DFT results

Compound, Space group, Case, Theory, Remark, Result
reaction Rh(EtCp)(chd)(g) + 13 O2(g) → Rh(s) + 13 CO2(g) + 17/2 H2(g), -, "chd: 1,3-cyclohexadiene", RPBE//rev-vdW-DF2, "this method missed its lab check, putting depositions too far uphill", reaction energy (electronic) -50.59 eV; reaction free energy at 200 °C with each gas at 1 bar -55.84 eV; reaction free energy at 300 °C with each gas at 1 bar -56.68 eV; reaction free energy at 400 °C with each gas at 1 bar -57.56 eV
single Cu adatom on the Mo(110) surface alloy with 25 at.% Au in the outermost layer, -, -, transition-state theory on PBEsol with r2SCAN+rVV10's prefactor, not checked against measurements; the added element's arrangement is assumed, single-path hopping rate in the most favorable direction at 25 °C 360 s⁻¹; single-path hopping rate in the most favorable direction at 100 °C 33000 s⁻¹; single-path hopping rate in the most favorable direction at 250 °C 5.8e+06 s⁻¹; single-path hopping rate in the most favorable direction at 400 °C 1e+08 s⁻¹
an isolated pair of neutral Li and Mo atoms, -, "lowest electronic state found, spin-unrestricted", scalar-relativistic ωB97M-V, unlike r2SCAN's, N↑ − N↓ at 0.5 Å separation 1; N↑ − N↓ at 1.1 Å separation 1; N↑ − N↓ at 1.2 Å separation 1; N↑ − N↓ at 1.3 Å separation 1; N↑ − N↓ at 1.4 Å separation 1; N↑ − N↓ at 1.5 Å separation 3
SiC, P63mc, "slip by 1/3[-1100] on (0001), 4H polytype, in the glide set, under 2% tensile biaxial strain in the plane", r2SCAN, -, slip vector magnitude 1.812 angstrom
anatase TiO2 with 1 P for Ti and 1 N for O in 8 formula units, -, "lowest arrangement found, stress-free, space group P1, the ideal anatase cell's axes a ≤ b, single domain at 0 K and fixed strain", PBEsol, "the same calculation in r2SCAN+rVV10 missed its lab check; the cell is polar, so this may be a frozen ferroelectric's response", lowest principal static dielectric constant 22.4; middle principal value of the diagonalised static permittivity tensor 50.7; max. principal static k-value 53.7
gaseous diethylzinc (ZnEt2), -, "Zn atom (bonded to 2 C), isolated gas-phase molecule", PBEsol ΔSCF on r2SCAN+rVV10 geometries, "its lab check passed, but lacked some of these elements; its calibration, in a metal, may not carry over", "Zn 2p3/2 BE (vs. E_vac, one-point calibration to experiment) 1028.37 eV"
BF3/Si(100)-(2×1)-Cl (one Cl bonded to each dimer atom), -, "adsorbed without dissociation, 0.85/nm²", r2SCAN+rVV10, not checked against measurements, adsorption energy (negative if bound) -0.19 eV
the gas-phase reaction SiH3(SMe) → SiH2 + MeSH, -, -, ωB97M(2)//PBE0-D3(BJ), not checked against measurements, ΔH_rxn at 298 K 277.5 kJ/mol
GeSi3, "P-4m2, tetragonal", "Bi incorporated on the Ge sublattice (BiGe), chemically ordered alloy", r2SCAN with HSE06 band edges, a further charge may be stable; this method missed its lab check, maximum stable charge state 1 e; lowest stable defect charge state 0.00 e
rutile TiO2 with 3 Sc substituting for Ti and 1 Sc interstitial per 16 formula units, -, "most stable arrangement identified, P1 cell fully relaxed at 0 GPa", r2SCAN+rVV10, not checked against measurements; the rutile cell can't hold a distortion that may lower it, ⟨Ti–X⟩ bond length 1.925 angstrom; shortest nearest-neighbour bond length at Ti sites 1.763 angstrom; effective CN of Ti atoms 5.2; largest Ti displacement magnitude u_max from ideal positions 0.49 angstrom; ⟨Sc–X⟩ bond length 2.078 angstrom; shortest nearest-neighbour bond length at Sc sites 2.002 angstrom
amorphous oxide with a metal composition of In:Ga:Zn = 1:3:6, -, "O atom (neighbours Ga at 1.86 Å (which has 4 O), Zn at 1.92 Å (3 O), Zn at 2.13 Å (4 O), In at 2.29 Å (6 O); 2.5 Å from the defect) at an O vacancy (charge +2; the missing O was bonded to 1 Ga and 3 Zn; nearest metals Zn at 2.2 Å, Ga at 2.5 Å, Zn at 2.6 Å, Zn at 2.7 Å and Zn at 3.4 Å)", r2SCAN with half a core hole, such values missed their lab check; a learned potential made the glass, O K-edge onset energy relative to that of the same atom in the defect-free cell 0.17 eV; defect-induced shift of the same atom's O K-edge absorption centroid 0.09 eV
polar-face SiO2/4H-SiC interface model 3, -, O atom (bonded to 2 Si at 1.61 to 1.63 Å with an angle of 142°; 5.7 Å into the amorphous SiO2 from the interface at the Si face (0001) of 4H-SiC) in a stack, HSE06, one small model of the interface, q_IAO(O) in the ground state -0.93 e
bare W(110) surface, -, "reaction Ta(NMe2)5 → Ta(NMe2)4* + NMe2* (Ta(NMe2)5 = pentakis(dimethylamido)tantalum) at a full inhibitor layer of bis(dimethylamino)dimethylsilane (bound by SiMe2(NMe2)2 → SiC4H12N* + C2H6N*; 1.3 per nm²), 1.48 nm² surface unit cell", r2SCAN+rVV10, "the inhibitors move aside, over an unknown barrier", TS bond length of the reacting Ta–N pair 2.99 angstrom; TS bond length of the reacting N–W pair 2.33 angstrom
bare Cu(111) surface, -, "reaction [C5H7O2]* + Zr(NMe2)4 → NMe2* + [C5H7O2]Zr(NMe2)3* (Zr(NMe2)4 = tetrakis(dimethylamido)zirconium) at a full inhibitor layer of acetylacetone (enol) (bound by Hacac → C5H7O2* + ½ H2; 2.7 per nm²), 1.48 nm² periodic slab, gas held at 10 Pa", transition-state theory on optB88-vdW//r2SCAN+rVV10, "not checked against measurements; a product has no bond to the surface, and might desorb; from a constrained structure, not a true saddle; with estimated vibrations", log10 of the reverse rate constant in s⁻¹ at 250 °C -1.7
gallium(III) nitride, -, "O–F defect pair (O_N–F_i), charge +1, spin 1/2, about C1 symmetry, nucleus: Ga with 4 N at 1.94 to 1.95 Å, 1.95 Å from the atom with the most spin", PBEsol on HSE06 geometries, this charge is never the stable one, e²qQ/h for ⁶⁹Ga 14.6 MHz; N↑ − N↓ in the atom's Voronoi cell -0.005 electrons
a Si dangling bond (backed by two Si and one Ge) near the interface of HfO2/SiO2 on Si0.75Ge0.25(001) strained to Si, -, "0.4 Å into the Si0.75Ge0.25 from interface 1, the upper (001) face of Si0.75Ge0.25 against SiO2, total charge 0, reaction: among the atoms of Si• + HF, a step that breaks Ge-Si, Hf-F and O-H and forms Si-F and Si-H", HSE06, one path at one site in one model; a more direct path may be much lower; not checked against measurements, apparent activation energy relative to the separated neutral dangling bond and gas-phase HF 1.23 eV